Crystal & Symmetry & System & Functional & E_f(defect) at E_F = (E_V + E_C)/2 for the most favorable chemical potentials [eV] & ΔE_form(H_i, q = +1) at the VBM [eV] \\
\hline
barium dysprosium copper selenide BaDyCuSe₃ & Cmcm, #63 & point defect Hᵢ & the study of a defect (r²SCAN+rVV10, against HSE06's band edges) & 1.90 & 1.03 \\